DFT results

According to r²SCAN, the (114)[1-10] STGB in β-Sn (remark: this method missed its lab check; r2SCAN puts another bulk phase lower; a lower structure may exist; may depend on the cell's size; sensitive to the k-points) has an excess energy of the grain boundary per unit area of 0.223 J m⁻² and a volume expansion per unit grain boundary area of 0.36 Å.
According to PBEsol, the asymmetric Σ3 [1-10] tilt boundary joining the (22-1) and (001) planes of two body-centred cubic tungsten grains (remark: the same calculation in r2SCAN missed its lab check) has an excess energy of the grain boundary per unit area of 1.686 J m⁻².
At the r²SCAN level, the asymmetric (1 0 0)/(0 1 0) GB (θ = 90°) in NiSi with the MnP structure (remark: not checked against measurements) shows an excess energy of the grain boundary per unit area of 1.07 J m⁻².
At the PBEsol level, the Σ31 (651)[-111] symmetric tilt grain boundary in bcc Fe (remark: the same calculation in r2SCAN missed its lab check; may depend on the cell's size) shows an excess energy of the grain boundary per unit area of 1.625 J m⁻².
According to RPBE, the asymmetric [111] tilt grain boundary in fcc Ir with misorientation angle 56.4° and boundary planes (-5 9 -4)/(-18 7 11) (remark: not checked against measurements; may depend on the cell's size) has an excess energy of the grain boundary per unit area of 1.31 J m⁻².
At the PBEsol level, the Σ37 (750)[001] symmetric tilt grain boundary in bcc Ta (remark: the same calculation in r2SCAN missed its lab check) shows an excess energy of the grain boundary per unit area of 1.141 J m⁻².
According to PBEsol, the Σ37 (610)[001] symmetric tilt grain boundary in rock-salt MgO (remark: not checked against measurements) has an excess energy of the grain boundary per unit area of 1.549 J m⁻².
According to r²SCAN, the asymmetric 26.5° grain boundary (7 -12 4)/(-13 -6 2) (Σ19) in fcc Rh (remark: not checked against measurements) has an excess energy of the grain boundary per unit area of 1.74 J m⁻².
At the RPBE level, the (314) twin boundary in WSi2 with the C11b structure (remark: not checked against measurements) shows an excess energy of the grain boundary per unit area of 1.881 J m⁻².
According to r²SCAN, the Σ5 (210)[001] symmetric tilt grain boundary in rock-salt HfN (remark: not checked against measurements) has an excess energy of the grain boundary per unit area of 1.779 J m⁻² and an areal excess volume of 0.48 Å.
According to r²SCAN, the Σ19 (532)[-111] symmetric tilt grain boundary in fcc Au (remark: this method missed its lab check) has an excess energy of the grain boundary per unit area of 0.369 J m⁻² and an areal excess volume of 0.30 Å.
According to RPBE, the C54 TiSi2 31° (-1 1 -5)/(2 -1 4) asymmetric GB (in the a<b<c setting) (remark: not checked against measurements) has an excess energy of the grain boundary per unit area of 1.41 J m⁻².